compound & method & remark & dissociative chemisorption energy relative to the free gas molecule [eV] \\
\hline
one H2 molecule on free-standing graphene with a divacancy whose 4 rim atoms each carry one H & HSE06-D3(BJ) on r2SCAN+rVV10 geometries & r2SCAN+rVV10 missed its lab check on the few such cases measured; one such state, which may not be the lowest & 0.046 \\
one NO molecule on free-standing monolayer 1H-MoS$_{2}$ with a vacancy of one Mo and all its six S neighbours & HSE06-D3(BJ) on r2SCAN+rVV10 geometries & r2SCAN+rVV10 missed its lab check on the few such cases measured; the empty opening is metastable; one such state, which may not be the lowest & -8.17 \\